First-principles data

Calculations on substitutional zirconium on the strontium site in SrY₃Zn₄ (P4/mmm, tetragonal) (1 in 4) with r2SCAN yield a ΔE_sub of -0.1 eV.
Calculations on Si substituting for Al (site 2 of 2) in BaAl4O7 (C2/c) (1 in 8) with r2SCAN yield a ΔE_sub of 3.4 eV.
Calculations on Zn substituting for B (site 1 of 2) in SnB4O7 (Pmn21) (1 in 16) with PBEsol (remark: doubtful: the cell isn't fully relaxed) yield a ΔE_sub of 4.9 eV.
With MACE-MPA-0 (machine-learned potential), we obtain for substitutional tantalum on the calcium site in Ca₃AlO (Pm3̄m, cubic) (1 in 24) a ΔE_sub of 2.3 eV.